| Compound | Case | Functional | Remark | Result |
|---|---|---|---|---|
| reaction TaCp(CO)* → Ta(Cp)* + CO* on N-terminated ε-TaN(10-11) | - | rev-vdW-DF2 | this method puts whole depositions too far uphill | Δ_rE for separately adsorbed species 1.08 eV |
| clean C54-TiSi₂(001) | reaction MoO2Cl2 → MoO2Cl* + Cl* at a full inhibitor layer of trimethoxy(propyl)silane (bound by Si(nPr)(OMe)3 → SiC5H13O2* + CH3O*; 1.3 per nm²), less one molecule per cell,, in-plane cell area 1.57 nm² | rev-vdW-DF2//r2SCAN+rVV10 | not checked against measurements; other bonds change too; the inhibitors move aside, over an unknown barrier; the slab has a lower form | ΔE_rxn (separated reactants → adsorbed products) -5.83 eV |
| AlN(0001), with NH2 on three in four of the top Al atoms and NH3 on the rest | reaction NH2* + Hacac → acac* + NH3 (Hacac = acetylacetone (enol)), 1.00 nm² cell | r2SCAN+rVV10 | not checked against measurements; the polar slab has an unscreened field | reaction energy from the separated reactants to the separated products 0.70 eV |
| reaction Ti(N(CH3)2)2(NH)* → Ti(N(CH3)2)2* + NH* on N/Ti-terminated TiN(100) | - | rev-vdW-DF2 | this method puts whole depositions too far uphill | Δ_rE for separately adsorbed species 2.02 eV |
| conversion of *cyclo[C(CH₂CH₃)(O)CHCHCHCH] to *EtCp and *O on the (110) facet of Mo | - | RPBE//rev-vdW-DF2 | not checked against measurements | Δ_rE for separately adsorbed species -1.60 eV |
| the reaction CH2CH* → C2H2* + H* on Al-terminated θ-CuAl2(001) | - | optB88-vdW//rev-vdW-DF2 | not checked against measurements | Δ_rE for separately adsorbed species 0.81 eV |
| Si₂₇C₁₈O₄₅H₅₄ model of organosilicate glass (SiCOH) with a methyl-to-silicon ratio of 2:3 | reaction Si-O + NH3 → Si-NH2 + H-O of one molecule with one Si-O bond, at one 1.63 Å bond selected for a low product energy, attacked Si coordinated by 3 O and 1 C, leaving O by 2 Si, Si–O–Si angle 138° | rev-vdW-DF2 on r2SCAN+rVV10 geometries | the same calculation in r2SCAN+rVV10 missed its lab check on reaction energies; the glass is a bond-switching model | reaction energy ΔE referenced to the isolated molecule and the bare glass, negative if favorable 0.00 eV |
| O₂_ad → 2 O_ad on Ir(211) | - | rev-vdW-DF2 | not checked against measurements | Δ_rE for separately adsorbed species -2.69 eV |
| OH-terminated α-cristobalite SiO₂(101), 4.9 single SiOH/nm² | reaction O-H* + Mo(NMe2)4 → O-Mo(NMe2)3* + HNMe2 (first ligand exchange), in-plane supercell area 1.63 nm² | ωB97M-V//r2SCAN+rVV10 | not checked against measurements; a structure isn't fully relaxed | reaction energy from separated reactants to separated products -0.65 eV |
| scission of surface-bound CH₃C(CH)CH into surface-bound CH₃CCH and CH on the Al/Ni termination of NiAl(110) | - | r2SCAN+rVV10//rev-vdW-DF2 | not checked against measurements | Δ_rE for separately adsorbed species 0.09 eV |
| bare Cu(111) | reaction MoCp2H2 → MoH(C5H5)2* + H* (MoCp2H2 = bis(cyclopentadienyl)dihydridomolybdenum), 0.88 nm² cell | r2SCAN+rVV10 | not checked against measurements | ΔE_rxn (separated reactants → adsorbed products) -1.11 eV |
| reaction cyclo[C(C(C)2)CCC(CH3)(O)CHCH]* → cyclo[C(CC)CCC(CH3)(O)CHCH]* + C* on Ru(10-11) | - | rev-vdW-DF2 | not checked against measurements | Δ_rE for separately adsorbed species -0.71 eV |
| scission of surface-bound CH₃N(CH)CHCHNCH₃ into surface-bound CH₃NCHCH and CH₃NCH on the Co/Si termination of CoSi(100) | - | optB88-vdW//rev-vdW-DF2 | not checked against measurements | Δ_rE for separately adsorbed species -0.30 eV |
| a-HfO₂ with an OH site density of 6.7 sites/nm² | reaction [C6H6N]* + MoCl5 → Cl* + [C6H6N]MoCl4 at a full inhibitor layer of aniline (bound by aniline + OH* → C6H6N* + H2O; 4.2 per nm²), less one molecule per cell,, in-plane cell area 1.19 nm² | rev-vdW-DF2//r2SCAN+rVV10 | not checked against measurements; in the adsorbed product the ligand only bridges to the surface; one patch of a glass that a learned potential made | ΔE_rxn (separated reactants → adsorbed products) -0.88 eV |
| the reaction SiHCl2* → SiCl2* + H* on Rh(211) | - | optB88-vdW//rev-vdW-DF2 | not checked against measurements | Δ_rE for separately adsorbed species -0.86 eV |
| I loss from SiI₂CH₃* to give SiICH₃* and I* on the Si-terminated (101̄1) facet of hexagonal-phase MoSi₂ | - | r2SCAN+rVV10//rev-vdW-DF2 | not checked against measurements; the surface itself rearranges | Δ_rE for separately adsorbed species -0.91 eV |